Simulation summary

Q: What does PBEsol on HSE06 geometries give for a vacancy of P next to interstitial H in zinc-blende InP in F-43m (charge +1, spin 1/2, about Cs symmetry, nucleus: P with 4 In at 2.55 to 2.60 Å, 2.6 Å from the atom with the most spin) (remark: this charge is never the stable one)?
A: The net spin on the atom (in its Voronoi cell) is 0.046 electrons.

Q: What does r²SCAN+rVV10 give for an antiparallel bilayer of CdI$_2$-structured PbBr$_2$ translating from AbC AcB to AbC BaC stacking (site letters run upward through the stack, cations lowercase and anions uppercase) (remark: not checked against measurements)?
A: The energy of a shear domain wall (Frenkel-Kontorova model) is 0.371 eV/nm, the energy of a tensile domain wall (Frenkel-Kontorova model) is 0.601 eV/nm and the width of a tensile domain wall (Frenkel-Kontorova model) is 3.58 nm.

Task: estimate the HSE06-D3(BJ)//r²SCAN+rVV10 result for the reaction Ta(NMe2)5 → Ta(NMe2)4* + NMe2* (dissociative adsorption) on pristine α-quartz SiO$_2$(0001) reconstructed to close the surface with siloxane bridges (calculated in a cell of 1.44 square nanometers) (remark: another bond may react more easily; may be largely strain; one edge is a state of the slab's back).
Answer: calculated gap of the thin slab with its surface states (with the products adsorbed) 4.08 eV

Task: estimate the r²SCAN+rVV10 result for wurtzite-phase ZnO in which sulfur occupies 4.17% of the anion positions (σ = 0, Zn$_{48}$O$_{46}$S$_2$ cell, lowest unconstrained +P → −P path found for 48 f.u.).
Answer: volume per cation site (at the transition state) 24.49 Å³, c/a ratio (at the transition state) 1.624 and calculated band gap (at the transition state) 1.21 eV

Q: What does DFT (r2SCAN) give for Si on Ga's site at the As core of the perfect 60° dislocation in GaAs in F-43m (Burgers vector 1/2⟨110⟩, line along ⟨110⟩, glide plane (111), core structure: glide set, with a 5/7 ring and a single period, one defect per 16.0 Å of line)?
A: The distance from Si to its nearest atom (at the core, charge +1) is 2.33 Å, the Löwdin charge of Si (at the core, charge +1) is 0.37 e, the distance of its best site from the core's centre (charge +1) is 3.0 Å and the excess Voronoi volume of its best site in the clean core (charge +1) is -6.3 %.

Task: estimate the r²SCAN molecular dynamics result for the recoil ejection of F from the surface of initially bare cubic TaN(100), then modified (added F: 5.2 per nm²) (outermost F atom with 1 F-Ta bond to the surface, 6.21 eV recoil along the outward surface normal, 0.77 nm² cell, 0 K, single trajectory) (remark: the fragment may still share charge with the slab where its flight was stopped).
Answer: rise of the F (at 7.09 fs) 0.53 Å, rise of the F (at 15.59 fs) 1.06 Å, rise of the F (at 24.29 fs) 1.51 Å, rise of the F (at 36.88 fs) 2.04 Å and rise of the F (at 51.23 fs) 2.57 Å

Task: estimate the PBEsol on HSE06 geometries result for a nitrogen–hafnium defect pair (NO–HfGe) in alpha-quartz GeO$_2$ in P3$_1$21, #152 (charge +1, spin 1, about C1 symmetry, nucleus: O with 1 Ge at 1.74 Å and 1 Hf at 1.92 Å, 2.76 Å from the atom with the most spin).
Answer: isotropic ¹⁷O hyperfine coupling a -5.45 MHz, axial ¹⁷O hyperfine coupling b (A∥ = a + 2b) -4.67 MHz, quadrupole coupling eQVzz/h of ¹⁷O -4.59 MHz and net spin on the atom (in its Voronoi cell) 0.059 electrons

Q: What does B3LYP-D4/C-PCM with no outer waters give for [Hf(C$_3$H$_2$O$_4$)$_2$(OH)(H$_2$O)$_2$]⁻(aq) (pentagonal bipyramidal, singlet, ligand bound by 4 carboxyl O; ligand, in any protonation state: malonate)?
A: The shortest bond length from Hf to the ligand's carboxyl O is 2.127 Å, the longest bond length from Hf to the ligand's carboxyl O is 2.174 Å, the bond length from Hf to hydroxide is 1.987 Å and the bond length from Hf to water is 2.305 Å.

Q: What does r²SCAN+rVV10 give for the polar Pca2₁ phase of HfO$_2$ with 6.25 cat.% Eu and compensating vacancies on 1.56% of O sites (at zero stress, one Hf$_{30}$Eu$_2$O$_{63}$ SQS realization, spatially uniform switching, roles of polar and spacer layers exchanged) (remark: not checked against measurements)?
A: The energy of the reversed state relative to the start, with the dopants left in place is 19.9 meV per formula unit and the spontaneous polarization (half the charge switched along c) is 49.0 μC/cm².

Q: What does optB88-vdW//rev-vdW-DF2 give for OH on Cp-precovered Rh(111) (1.9 Cp/nm²) (1.57 nm² of surface per periodic cell) (remark: the same calculation in rev-vdW-DF2 missed its lab check on clean surfaces)?
A: The formation energy (against H2O(g) and H2(g)) is -0.07 eV.

Task: estimate the r²SCAN+rVV10 result for one V atom adsorbed on clean p(2×2)-reconstructed Si(100) with asymmetric dimers (remark: the adatom is metastable, as it's lower once it enters or rearranges the surface; it lies within the top layers, so is no ordinary adatom; functionals disagree on its spin).
Answer: distance to the nearest Si atom (at its lowest site) 2.35 Å, height above the clean surface's outermost atom (at its lowest site) 0.19 Å, Bader charge (at its lowest site) 0.91 e and magnitude of its Hirshfeld spin moment (at its lowest site) 1.56 μB

Q: What does r²SCAN ΔSCF give for a Ga atom (neighbours O at 1.84, 1.94, 1.95 and 2.01 Å; H at 1.64 Å; nearest metal Ga at 3.06 Å; 1.64 Å from the defect) at an O vacancy holding one H (charge +1; as H on metal; the missing O was bonded to 1 In and 2 Ga; nearest metals Ga at 1.9 Å, In at 2.2 Å, Ga at 2.3 Å, Ga at 3.1 Å and Ga at 3.7 Å) in amorphous InGaO_x (In/Ga = 1/2) (remark: not checked against measurements; a learned potential made the glass; without the cell's charged background, about 0.2 eV higher per unit of positive charge)?
A: The core-level Ga 2p binding-energy shift (relative to its element's mean in the defect-free film) is 0.41 eV.

Task: estimate the rev-vdW-DF2 result for the reaction SiH3N(CH3)2* → N(CH3)2* + SiH3* on Ru/Si-terminated CsCl-type RuSi(110) precovered with 3.1 PF3 per nm² (0.97 nm² of surface per periodic cell) (remark: this method missed its lab check on clean surfaces' barriers; the surface itself rearranges; no saddle was found on the path).
Answer: energy of the proposed path's top above the adsorbed reactant 0.99 eV, energy of the proposed path's top relative to the gas-phase reactant -0.56 eV and energy of the proposed path's top less that on the clean surface, both relative to the gas 0.44 eV

Task: estimate the r²SCAN with a full core hole result for an O atom (of a hydroxyl; neighbours Ga at 1.90 Å (which has 4 O), Zn at 2.08 Å (4 O), Zn at 2.26 Å (5 O); H at 1.012 Å; 1.01 Å from the defect) at interstitial H (charge +1; as a hydroxyl; nearest metals Ga at 2.4 Å, Zn at 2.4 Å, Zn at 2.5 Å, Ga at 2.6 Å and Zn at 2.7 Å) in amorphous GaZnO_x (Ga/Zn = 1/5) (convolved with a 1 eV broadening function, energies calibrated on the observed peak of ZnO) (remark: not checked against measurements; a learned potential made the glass).
Answer: peak cross-section of the O K-edge absorption (1st of 2 peaks) 1.30 Mb and peak cross-section of the O K-edge absorption (2nd of 2 peaks) 1.30 Mb

Q: What does r²SCAN ΔSCF on r²SCAN+rVV10 geometries give for a surface Ti atom (bonded to 5 O, and to F of the adsorbate; 0.7 Å below the adsorbate-free surface's top heavy atom; one of 2 alike) beside intact adsorbed SiF4 on bare anatase TiO2(101) (coverage 0.86 per nm²) (remark: its lab check passed, but had no case like this; at best metastable, as a reacted form is lower; less sure for a transition metal in a compound)?
A: The core-level Ti 2p3/2 binding-energy shift (relative to the substrate's own line) is 0.05 eV, the initial-state part of the Ti 2p3/2 shift (relative to the substrate's own line) is -0.20 eV and the final-state (screening) part of the Ti 2p3/2 shift (relative to the substrate's own line) is 0.25 eV.

Q: What does hybrid DFT (HSE06) give for a vacancy–niobium defect pair (VO–NbZr) in m-ZrO$_2$ (charge -2, spin 1/2, on the O site with 4 Zr at a mean 2.21 Å, about C1 symmetry, nucleus: Zr with 6 O at 2.08 to 2.26 Å, 3.2 Å from the atom with the most spin) (remark: hardly checked against measurements for such a metal; the isotropic part is numerically unsure by about 3 MHz; the isotropic part lacks core polarization)?
A: The principal ⁹¹Zr hyperfine value (smallest in size) is 15.4 MHz, the principal ⁹¹Zr hyperfine value (middle in size) is 18.4 MHz and the principal ⁹¹Zr hyperfine value (largest in size) is 22.0 MHz.